First-principles data

When aqueous-phase scission of the silicon–germanium bond in Si(GeH₃)(OH)₂-GeH₃ (a molecular model for SiGe) by the HF₂⁻ ion (extra explicit waters: 4, etchant: 1 M, mechanism: associative) is calculated with r2SCAN-D4/SMD//B3LYP-D4 (remark: this method missed its lab check), the Gibbs energy of the product complex relative to the separated reactants (25 °C) is -88.6 kJ/mol.